{"formula": "Na2ZnGe5", "sg": "I-42d", "xc": "r2SCAN", "formation energy [eV per atom]": -0.14}
{"formula": "CsTl2Cl3", "sg": "P-3m1, #164", "xc": "r2SCAN", "formation energy [eV per atom]": -1.52}